Calculated properties

crystal, symmetry, functional, DOS within ~0.2 eV of E_F [states/eV per atom], ⟨v_F⟩ [10⁵ m/s]
tantalum phosphide (TaP), P-6m2, DFT (LDA), 0.156, 3.691
hcp cadmium, P6₃/mmc, MS2, 0.214, 14.53